Calculated properties

## H at an interstitial site in amorphous Ga-Sn oxide (Ga:Sn = 1:1 at. ratio), mean over sites
HSE06 (relaxed in HSE06) results
remark: a learned potential made the glass; not checked against measurements; some of its traps are shallow in r2SCAN, and may ionise in a larger cell
energy difference at charge -1 (hydroxyl next to two trapped electrons minus hydride): -1.16 eV